Calculations on L21 Co2MnSn ((001)-plane biaxial strain: -1.5%) with HSE06 yield a theoretical Eg of 0.00 eV. With PBEsol, we obtain for Au5Sc (P-62m, no. 189) a heat of formation of -0.42 eV atom⁻¹. Calculations on AuBiIn (F-43m, no. 216) with LDA yield a lowest zone-center optical phonon frequency (negative if imaginary) of 92.26 cm^-1. With rVV10, we obtain for Cl4NaOSb (C2/m, no. 12) a heat of formation of -1.24 eV atom⁻¹. With PET-OMat-S (machine-learned potential), we obtain for ReTi2V9 (Cmmm, no. 65) a volume per atom of 14.1 Å3/atom. With LDA, we obtain for Pt8B3C (P4/mmm) a theoretical Eg of 0.00 eV. Calculations on Rh3YZr2 (P4/mmm, no. 123) with r²SCAN yield a heat of formation of -0.85 eV atom⁻¹. With MS2, we obtain for AuBaIn3 (I4mm, no. 107) ((110)-plane biaxial strain: +2%) a density of states N(E) averaged over approximately EF ± 0.2 eV of 0.403 states/eV per atom.